When Cu4Ge2HI4Cl (space group P-3m1) is calculated with r2SCAN with independent particles and HSE06's gap, where absorption reaches 1 per μm, the photon energy at which absorption reaches 1 per μm is 1.45 eV. When HfO₂ (space group Pnma) (gap: HSE06, wavelength: 589, thickness: 500) is calculated with r2SCAN with independent particles and HSE06's gap, where absorption reaches 1 per μm, the photon energy at which absorption reaches 1 per μm is 6.54 eV. We ran r2SCAN with independent particles and G0W0's gap, where absorption reaches 1 per μm on AlSbO₄ (space group P2/c) and found that its photon energy at which absorption reaches 1 per μm is 5.33 eV. We ran r2SCAN with independent particles and HSE06's gap, where absorption reaches 1 per μm on Mg3As2I12 (space group P2/m) and found that its photon energy at which absorption reaches 1 per μm is 2.96 eV.